DFT (r2SCAN) predicts that Sr2CaRuO6 (space group I4/m) has a formation energy of -2.40 eV/atom.
SevenNet-0 (machine-learned potential) gives intermetallic Cr3Ni (space group Cmmm, no. 65) (remark: doubtful: it relaxed to a cell whose proportions differ from the given one's by over 8%) a formation energy of -0.02 eV/atom.
r2SCAN-L gives intermetallic CrPd4Au3 (space group I4/mmm, no. 139) (FM spin arrangement) a formation energy of -0.10 eV/atom.
DFT-PBEsol gives Li7Sn (space group P-1) a formation energy of -0.22 eV/atom.
DFT (r2SCAN) predicts that intermetallic MnAu3Ga (space group P2_1/m, no. 11) has a formation energy of -0.22 eV/atom.
DFT-PBEsol predicts that intermetallic NbCrIr6 (space group P4/mmm, no. 123) has a formation energy of -0.39 eV/atom.
hybrid DFT (HSE06) gives Hg3RbNa2BiAs (space group P3m1, no. 156) (remark: doubtful: it includes the strain energy of another functional's geometry) a formation energy of -0.20 eV/atom.
DFT-PBEsol predicts that ordered Sc0.4In0.2Ga0.4N (space group R3m, no. 160) has a formation energy of -0.84 eV/atom.
DFT-PBEsol gives Sc2Mg3Ge (space group Pm) (remark: doubtful: it relaxed to a cell whose proportions differ from the given one's by over 8%) a formation energy of -0.18 eV/atom.
DFT-PBEsol predicts that intermetallic ScNi4Zn (space group F-43m, no. 216) has a formation energy of -0.42 eV/atom.
r2SCAN-L gives NbSn2S5Se (space group P3m1, no. 156) (remark: doubtful: it includes the strain energy of another functional's geometry) a formation energy of -0.66 eV/atom.
PET-MAD-S 1.6 (machine-learned potential) predicts that strontium gold germanide (Sr2Au6Ge) (space group Fm-3m, no. 225) has a formation energy of -0.54 eV/atom.
N12 gives SnGe7Se4Te4 (space group Pm) (remark: doubtful: it includes the strain energy of another functional's geometry) a formation energy of -0.14 eV/atom.
As measured, Au3Cu (phase not stated) has a formation enthalpy of -16.1 kJ/mol (298 K). MS-B86bl predicts that Au3Cu (space group Pmmn) (remark: doubtful: it includes the strain energy of another functional's geometry) has a formation energy of -0.03 eV/atom.
PET-OMAD-S (machine-learned potential) predicts that Pb3MgSe4 (space group R-3m) has a formation energy of -0.69 eV/atom.
DFT (r2SCAN) predicts that Pb2Hf2ZrO8 (space group C2/m) has a formation energy of -3.00 eV/atom.